CaLaAgSe3 (P2_1/m), neutral point defect V_Se (next to 1 Ag), 24-atom cell, from the pure elements by HSE06 hybrid DFT (remark: doubtful: it includes the strain energy of another functional's geometry) → formation enthalpy 3.51 eV
Ge4Si (I4_1/amd), neutral point defect V_Ge (next to 4 Ge), 50-atom cell, Si-rich by WC (remark: doubtful: it includes the strain energy of another functional's geometry) → formation enthalpy 2.32 eV
SrW2O6 (C2/m), neutral point defect V_O (site 1 of 2), 27-atom cell, from the pure elements by r2SCAN meta-GGA → formation enthalpy 5.62 eV
In2Al4As3Sb3 (P3m1), neutral point defect Sb_In (next to 4 As), 48-atom cell, from the pure elements by DFT-LDA (remark: doubtful: it includes the strain energy of another functional's geometry) → formation enthalpy 1.69 eV
TiMo3Te8 (P-6m2), neutral point defect V_Mo (site 2 of 2), 36-atom cell, from the pure elements by DFT-LDA (remark: doubtful: it includes the strain energy of another functional's geometry) → formation enthalpy 3.56 eV
Ba2SrPt7B2 (C2/m), neutral point defect B_i, 36-atom cell, from the pure elements by MACE-MPA-0 (machine-learned potential) → formation enthalpy 0.59 eV
Fe2CoNi (Cm), neutral point defect Fe_Ni, 36-atom cell, from the pure elements by r2SCAN meta-GGA → formation enthalpy -0.15 eV
ZrTiGe2O8 (Cm), neutral point defect V_O (site 8 of 8), 36-atom cell, from the pure elements by r2SCAN meta-GGA (remark: doubtful: it includes the strain energy of another functional's geometry) → formation enthalpy 5.75 eV
Pt2Pd5Al (Pbam), neutral point defect V_Al, 32-atom cell, from the pure elements by r²SCAN+SOC (remark: doubtful: it includes the strain energy of another functional's geometry) → formation enthalpy 3.78 eV
Ta2Nb3VC3 (P3m1), neutral V vacancy, 36-atom cell, from the pure elements by PET-MAD-S 1.6 (machine-learned potential) → formation enthalpy 4.59 eV
Hf5Si4 (P-31m), neutral point defect V_Hf (8-fold site), 54-atom cell, Si-rich by SevenNet-l3i5 (machine-learned potential) → formation enthalpy 1.04 eV
CdZn2Se3 (I-4m2), neutral point defect V_Se (next to 2 Cd and 2 Zn), 30-atom cell, from the pure elements by DFT (PBEsol) → formation enthalpy 2.61 eV
Ge2HfTiO6 (R3m), neutral point defect V_Ge (site 1 of 2), 40-atom cell, from the pure elements by MACE-MPA-0 (machine-learned potential) → formation enthalpy 0.57 eV
SrIr2B2 (Fddd), neutral point defect V_Sr, 30-atom cell, from the pure elements by r2SCAN meta-GGA → formation enthalpy 3.52 eV
HfIrRhSn (I-4m2), neutral point defect V_Ir, 32-atom cell, from the pure elements by r²SCAN+SOC → formation enthalpy 1.47 eV
TaNbRu5Co (P4/mmm), neutral Nb-on-Ta antisite, 32-atom cell, from the pure elements by MACE-MPA-0 (machine-learned potential) → formation enthalpy 0.35 eV